{"compound": "splitting of the silicon model compound Si(SiH₃)F₂-SiH₃ at the Si-Si bond by the OH⁻ anion in water", "system": "1 M etchant, 6 more waters treated explicitly, associative channel", "method": "r²SCAN-D4/SMD//B3LYP-D4", "remark": "this method missed its lab check; the change with temperature is unreliable; the vibrations don't confirm a saddle", "decadic logarithm of the Eyring–Polanyi rate per bond in s⁻¹ at 80 °C with etchant at 1 mol dm⁻³": 7.0}